Calculated properties

orthorhombic TlPbCl₃ (No. 62) by PET-MAD-S 1.6 (machine-learned potential) -> E_f -1.34 eV/atom
monoclinic Cu₄Ge₂SeSTe₄ (No. 8) by MS-B86bl (remark: doubtful: it includes the strain energy of another functional's geometry) -> E_f -0.09 eV/atom
W2Nb2CN (P3m1) by HSE06 hybrid DFT (remark: doubtful: it includes the strain energy of another functional's geometry) -> E_f -0.36 eV/atom
Mg4PdAg2 (R-3m) by HSE06 hybrid DFT -> E_f -0.34 eV/atom
GaScO3 (R3m) by r2SCAN meta-GGA -> E_f -2.69 eV/atom
trigonal Co₆NiGe₂Si₂ (No. 156) by SCAN (remark: doubtful: it includes the strain energy of another functional's geometry) -> E_f -0.25 eV/atom
Al5N3PBi (R3m) by HSE06 hybrid DFT (remark: doubtful: it includes the strain energy of another functional's geometry) -> E_f -0.75 eV/atom
trigonal CoRuNiSi₆ (No. 156) by OFR2 -> E_f -0.38 eV/atom
tetragonal Hf₅Sb₄ (No. 87) by mBEEF (remark: doubtful: it includes the strain energy of another functional's geometry) -> E_f -0.45 eV/atom
cubic MgCa (No. 221) by TPSS -> E_f -0.08 eV/atom
monoclinic Si₄AsN₃O₂ (No. 9), P1 configuration, 31% heteroatomic pairs by SCAN (remark: doubtful: it includes the strain energy of another functional's geometry) -> E_f -1.48 eV/atom
RuIrNi3Al5 (Cm) by r2SCAN meta-GGA -> E_f -0.59 eV/atom